Calculated properties

PBEsol ΔSCF on r2SCAN+rVV10 geometries gives a surface Ru atom (bonded to 9 Ru, and to I of the adsorbate; level with the adsorbate-free surface's top heavy atom; one of 3 alike) beside reacted HI (split into I (on Ru) and H (on Ru)) on bare Ru(0001) (coverage 0.99 per nm²) (remark: its lab check passed, but had no case like this; other products may be lower) a Ru 3d5/2 BE (vs. E$_{F}$, one-point calibration to experiment) of 279.73 eV and an E$_{B}$(Ru 3d5/2) − E$_{B}$(substrate Ru 3d5/2) of -0.26 eV.